Computed values

Q: What does Boltzmann equation in PET-MAD, on a structure that the potential relaxed and DFT didn't give for strontium zirconium nitride (SrZrN2) (R-3m, #166) (temperature: 300)?
A: The average lattice thermal conductivity at 300 K from the Boltzmann transport equation with a machine-learned potential is 6.66 W/m·K, the largest principal value of the lattice thermal conductivity tensor at 300 K (machine learning interatomic potential, phonon BTE) is 6.94 W/m·K, the LTC in the most thermally resistive direction at 300 K from the phonon Boltzmann equation with MLIP force constants is 6.09 W/m·K, the max-to-min anisotropy ratio of the phonon thermal conductivity at 300 K from BTE calculations with a machine-learned force field is 1.14, the average lattice thermal conductivity without isotope scattering at 300 K from the Boltzmann transport equation with a machine-learned interatomic potential is 6.71 W/m·K and the average fractional linewidth Γ/ω at T = 300 K from the phonon BTE with an ML potential is 4.44 %.

Task: estimate the Boltzmann equation in PET-MAD, on a structure that the potential relaxed and DFT didn't result for MgHg2Te3 (Cc) (temperature: 300).
Answer: average lattice thermal conductivity at 300 K from the Boltzmann transport equation with a machine-learned potential 0.77 W/m·K, largest principal value of the lattice thermal conductivity tensor at 300 K (machine learning interatomic potential, phonon BTE) 0.97 W/m·K, LTC in the most thermally resistive direction at 300 K from the phonon Boltzmann equation with MLIP force constants 0.54 W/m·K, max-to-min anisotropy ratio of the phonon thermal conductivity at 300 K from BTE calculations with a machine-learned force field 1.81, average lattice thermal conductivity without isotope scattering at 300 K from the Boltzmann transport equation with a machine-learned interatomic potential 0.77 W/m·K and average fractional linewidth Γ/ω at T = 300 K from the phonon BTE with an ML potential 5.65 %

Task: estimate the Boltzmann equation in PET-MAD, on a structure that the potential relaxed and DFT didn't result for calcium iridium phosphide (CaIr2P2) (P3221, #154) (temperature: 300).
Answer: average lattice thermal conductivity at 300 K from the Boltzmann transport equation with a machine-learned potential 1.18 W/m·K, largest principal value of the lattice thermal conductivity tensor at 300 K (machine learning interatomic potential, phonon BTE) 2.10 W/m·K, LTC in the most thermally resistive direction at 300 K from the phonon Boltzmann equation with MLIP force constants 0.73 W/m·K, max-to-min anisotropy ratio of the phonon thermal conductivity at 300 K from BTE calculations with a machine-learned force field 2.88, average lattice thermal conductivity without isotope scattering at 300 K from the Boltzmann transport equation with a machine-learned interatomic potential 1.20 W/m·K and average fractional linewidth Γ/ω at T = 300 K from the phonon BTE with an ML potential 2.12 %